Calculated properties

Q: What does the study of a defect in DD-RSH-CAM (with r²SCAN's lattice and size correction) give for the phosphorus interstitial in 2H-SiC (P6_3mc)?
A: The DD-RSH-CAM donor ionization energy is 1.55 eV, the defect acceptor level above the VBM (DD-RSH-CAM) is 2.31 eV and the distance of the deepest charge transition level from the closer band edge, calculated with DD-RSH-CAM is 1.55 eV.